DFT results

## near-interface Si DB (back bonds to 2 Si + 1 Ge) in nitrided SiO2/strained Si0.75Ge0.25(110) (lattice-matched to Si), 0.6 Å into the Si0.75Ge0.25 from interface 1, total charge 0, reaction: Si• + H2 → Si-H + H
r2SCAN results
remark: one path at one site in one model; the released atom ends up bonded, not free; the same calculation in HSE06 missed its lab check
forward barrier: 0.97 eV
reverse barrier: 0.69 eV
reaction energy (final less initial state): 0.28 eV

## Si DB (back bonds: 2 Ge, 1 O) near the HfO2/SiO2/Si0.75Ge0.25(001) interface (Si0.75Ge0.25 pseudomorphic to Si), 0.4 Å into the Si0.75Ge0.25 from interface 4, the lower (001) face of Si0.75Ge0.25 against SiO2, total charge 0, reaction: among the atoms of Si-Cl + H2O, a step that breaks Si-Cl and forms Si-O, Hf-Cl and Cl-H
RPBE results
remark: one path at one site in one model; a more direct path may be much lower; the reactants have a lower arrangement; not checked against measurements
forward barrier: 0.15 eV

## near-interface V_O for SiO2 on the polar c-plane faces of 4H-SiC, 5.2 Å into the amorphous SiO2 from interface 1, the Si face, (0001), of 4H-SiC against SiO2, total charge 0, reaction: Si-Si + H2O → Si-OH + H-Si
HISS results
remark: one path at one site in one model; not checked against measurements
forward barrier: 1.26 eV
reverse barrier: 3.53 eV
reaction energy (final less initial state): -2.28 eV

## an N dangling bond (backed by three Ga) near the interface of Si3N4 on the polar faces of GaN, 0.8 Å into the GaN from interface 2, the N face, (000-1), of GaN against Si3N4, total charge +1, reaction: N-H + H on an anion → bare N + H2
HSE06 results
remark: one path at one site in one model; a doubtful saddle; no saddle lies above both ends; a lower spin state wasn't relaxed; not checked against measurements
forward barrier: 5.76 eV

## Si dangling bond back-bonded to two Si atoms and one O atom near the interface of the HfO2/nitrided SiO2/Si(001) stack, 0.4 Å into the Si from interface 4, the lower (001) face of Si against SiO2, total charge 0, reaction: Si• + H2 → Si-H + H
LC-ωPBE results
remark: one path at one site in one model; the released atom ends up bonded, not free; more than one step, with one saddle converged; the same calculation in HSE06 missed its lab check
forward barrier: 0.92 eV

## a regular O atom near the interface of amorphous SiO2 on amorphous InGaZnO4, 5.6 Å into the amorphous SiO2 from interface 1, total charge +1, reaction: O-H → H on another O, sought towards the channel's middle
HISS results
remark: one path at one site in one model; not checked against measurements
forward barrier: 0.48 eV

## •Si≡Si3 defect near the Al2O3/Si(001) interface, 0.5 Å into the Si from interface 2, the lower (001) face of Si against Al2O3, total charge 0, reaction: Si• + HF → Si-F + H
r2SCAN+rVV10 results
remark: one path at one site in one model; the released atom ends up bonded, not free; an end point may not be fully relaxed; more than one step, with one saddle converged; not checked against measurements
forward barrier: 0.27 eV

## trivalent silicon defect bonded to three oxygen atoms near the SiO2/Si(001) interface in model 3, 3.6 Å into the amorphous SiO2 from interface 2, total charge 0, reaction: Si• + HF → Si-F + H
LC-ωPBE results
remark: one path at one site in one model; the released atom ends up bonded, not free; more than one step, with one saddle converged; not checked against measurements
forward barrier: 1.09 eV

## regular Si-Si bond near the SiO2/strained-Si0.5Ge0.5(001) interface (lattice-matched in plane to Si), 1.6 Å into the Si0.5Ge0.5 from interface 1, total charge 0, reaction: Si-Si + HF → Si-F + H-Si
r2SCAN+rVV10 results
remark: one path at one site in one model; not checked against measurements
forward barrier: 1.88 eV

## regular Al-O bond near the interface of Al2O3 on As-terminated In0.5Ga0.5As(001), 1.0 Å into the amorphous Al2O3 from interface 1, the upper As-terminated (001) face of In0.5Ga0.5As against Al2O3, total charge 0, reaction: Al-O + H2 → Al-H + H-O
RPBE results
remark: one path at one site in one model; the bonds that change differ from those named; not checked against measurements
forward barrier: 2.21 eV
reverse barrier: 0.33 eV
reaction energy (final less initial state): 1.88 eV

## Si2N2O/Si(001), Si dangling bond (backed by three Si, a centre of the Pb family) near the interface, 0.8 Å into the Si from interface 1, total charge -1, reaction: Si-H + H in a bond of the channel → bare Si + H2
HSE06 results
remark: one path at one site in one model; the bonds that change differ from those named; this method missed its lab check
forward barrier: 1.09 eV
reverse barrier: 0.33 eV
reaction energy (final less initial state): 0.76 eV

## O-vacancy defect near the interface of an amorphous HfO2 film on amorphous SiO2, 1.5 Å into the amorphous SiO2 from interface 1, total charge 0, reaction: the O vacancy + H2 → 2 H on its cations
r2SCAN+rVV10 results
remark: one path at one site in one model; the H2 is bound to the site; not checked against measurements
forward barrier: 0.13 eV
reverse barrier: 0.81 eV
reaction energy (final less initial state): -0.68 eV